We ran r2SCAN+rVV10 on tetragonal TiTaZn2 (No. 123) and found that its density of states within about 0.2 eV of the Fermi energy is 0.420 states/eV per atom, its ⟨v_F⟩ is 5.895 10⁵ m/s, its spin polarisation of the electronic states near the Fermi level is 8.56 % and its largest on-site spin moment is 0.829 Bohr magnetons.

We ran DFT-LDA on monoclinic Cu2ZnGeSeSTe2 (No. 8) (on the lattice of Cu2ZnSiSeSTe2) and found that its density of states within about 0.2 eV of the Fermi energy is 0.117 states/eV per atom.

We ran optB88-vdW on rhombohedral HfHgSe2 (No. 166) (on the lattice of HfHgS2) and found that its density of states within about 0.2 eV of the Fermi energy is 0.110 states/eV per atom.

When tetragonal Sc2PSe (No. 123) is calculated with HSE06 hybrid DFT, the density of states within about 0.2 eV of the Fermi energy is 0.258 states/eV per atom and the ⟨v_F⟩ is 8.962 10⁵ m/s.

We ran DFT (PBEsol) on tetragonal Pd4PtAg4 (No. 139) (+2% uniaxial strain along [001], other dimensions held) and found that its density of states within about 0.2 eV of the Fermi energy is 0.549 states/eV per atom, its E_strained − E_unstrained is 3.888 meV atom⁻¹ and its tension-positive uniaxial stress is 3.937 GPa.

When hexagonal TaSi (No. 187) is calculated with DFT (PBEsol), the density of states within about 0.2 eV of the Fermi energy is 0.391 states/eV per atom and the ⟨v_F⟩ is 6.777 10⁵ m/s.

We ran HISS on monoclinic Pd5Ge (No. 12) (on the lattice of Cu5Ge) and found that its density of states within about 0.2 eV of the Fermi energy is 0.385 states/eV per atom.

We ran HSE06 hybrid DFT on cubic MgLa2Ag (No. 225) and found that its density of states within about 0.2 eV of the Fermi energy is 0.988 states/eV per atom, its ⟨v_F⟩ is 3.443 10⁵ m/s, its Voigt–Reuss–Hill shear modulus is 15.64 GPa, its modulus of elasticity (Hill average) is 41.53 GPa, its second-order elastic constant C11 is 48.34 GPa and its second-order elastic constant C12 is 36.12 GPa.

We ran HSE06 hybrid DFT on cubic Hf2WPt (No. 225) and found that its density of states within about 0.2 eV of the Fermi energy is 0.206 states/eV per atom and its ⟨v_F⟩ is 4.295 10⁵ m/s.

We ran TM on Heusler LuCu2In (No. 225) and found that its density of states within about 0.2 eV of the Fermi energy is 0.329 states/eV per atom and its ⟨v_F⟩ is 7.021 10⁵ m/s.

When trigonal ZrPt2S2Te4 (No. 156) (+0.75% biaxial strain in the (0001) plane) is calculated with r2SCAN+rVV10, the density of states within about 0.2 eV of the Fermi energy is 0.409 states/eV per atom, the E_strained − E_unstrained is 1.110 meV atom⁻¹ and the average in-plane stress (tensile positive) is 0.977 GPa.

We ran r2SCAN meta-GGA on Li2MgIn (Fm-3m) and found that its density of states within about 0.2 eV of the Fermi energy is 0.283 states/eV per atom, its ⟨v_F⟩ is 10.58 10⁵ m/s, its direction-averaged Drude plasma frequency is 6.738 eV and its ρ × λ (directional average) is 11.61 10⁻¹⁶ Ω m².

We ran DFT-LDA on GaAl3N3As (Amm2) and found that its density of states within about 0.2 eV of the Fermi energy is 0.086 states/eV per atom.

We ran r2SCAN+SOC on hexagonal ordered Ba0.5Ca0.5 (No. 194) (on the lattice of BaSr) and found that its density of states within about 0.2 eV of the Fermi energy is 1.463 states/eV per atom and its ⟨v_F⟩ is 2.555 10⁵ m/s.

When orthorhombic EuMg2Au (No. 63) is calculated with r2SCAN meta-GGA, the density of states within about 0.2 eV of the Fermi energy is 0.873 states/eV per atom, the spin polarisation of the electronic states near the Fermi level is 39.88 %, the Voigt–Reuss–Hill shear modulus is 23.69 GPa, the modulus of elasticity (Hill average) is 60.42 GPa, the largest on-site spin moment is 6.909 Bohr magnetons and the isotropic Poisson ratio (VRH) is 0.275.

We ran GAM on orthorhombic ordered CdSe0.25Te0.75 (No. 65) and found that its density of states within about 0.2 eV of the Fermi energy is 0.519 states/eV per atom.